{"formula": "Mg7Pt2Au2", "sg": "Imm2", "xc": "r2SCAN", "average volume per atom [A^3/atom]": 18.2}
{"formula": "LiScPdIn", "sg": "F-43m", "xc": "r2SCAN", "average volume per atom [A^3/atom]": 17.4}
{"formula": "TiMnGe", "sg": "P6̄2m, no. 189", "xc": "r2SCAN", "average volume per atom [A^3/atom]": 15.3}
{"formula": "Zr6CrIn2", "sg": "P-62m", "xc": "r2SCAN", "average volume per atom [A^3/atom]": 22.3}
{"formula": "Zr₄BTe₄", "sg": "C2/m, no. 12", "xc": "r2SCAN", "average volume per atom [A^3/atom]": 24.7}
{"formula": "CuSeF", "sg": "P2/m, no. 10", "xc": "r2SCAN", "average volume per atom [A^3/atom]": 15.5}
{"formula": "Ti4Cu3Au", "sg": "P4mm", "xc": "r2SCAN", "average volume per atom [A^3/atom]": 14.8}
{"formula": "Y₂Zr₃Rh₄", "sg": "P2₁/c, no. 14", "xc": "r2SCAN", "average volume per atom [A^3/atom]": 20.3}